Computed values

SiClF2 adsorbed on Co/Si-terminated CoSi(100); rev-vdW-DF2 (remark: this method missed its lab check); formation energy (against HF(g), SiH4(g), HCl(g) and H2(g)): -4.60 eV
Ir(C2H4)2Cp adsorbed on Si-terminated IrSi(011) (axes b < a < c); RPBE//rev-vdW-DF2 (remark: the same calculation in rev-vdW-DF2 missed its lab check; an adsorbed state has a lower form, perhaps behind a barrier); formation energy (against Ir(C2H4)2Cp(g)): 0.32 eV; formation energy (against Ir(s), CH4(g) and H2(g)): 12.00 eV
CH3O on Ru(0001) in the presence of preadsorbed EtCp (1.9 ligands/nm²), lateral cell area: 1.59 nm²; rev-vdW-DF2 (remark: this method missed its lab check on clean surfaces); formation energy (against CH4(g), H2O(g) and H2(g)): 0.50 eV
peroxide center from intrinsic hole trapping (q = +2) in amorphous indium-gallium-zinc oxide with a metal atom ratio of 1:3:2, within a few Å of a VBM O site (initial bond lengths: O–Zn 1.90 and 1.91 Å, O–In 2.06 Å), EF = E_CBM, vs. pristine film; HSE06 (relaxed in HSE06) (remark: a learned potential made the glass; not checked against measurements, and a related check on crystals missed; one site in one model); formation energy (charge +2): 4.53 eV